First-principles data

We ran r²SCAN on Ca₃Sn₂Se₅ [R3̄m] and found that its r2SCAN electronic dielectric constant is 9.11.